With DFT (r2SCAN), we obtain for BaCaSn$_3$O$_8$ in Cm, #8 a computed minimum vertical band gap of 3.263 eV.